{"compound": "the reactant complex of the gas-phase protolysis MoI4 + HN(CH3)2 → Mo(N(CH3)2)I3 + HI", "system": "triplet", "method": "ωB97X-D3(BJ)", "Mo-I distance (bond that the reaction breaks) [Å]": 2.57, "Mo-I Mayer bond order (bond that the reaction breaks)": 1.19, "H-N distance (bond that the reaction breaks) [Å]": 1.02, "H-N Mayer bond order (bond that the reaction breaks)": 0.94, "Mo-N distance (bond that the reaction forms) [Å]": 2.33, "Mo-N Mayer bond order (bond that the reaction forms)": 0.39}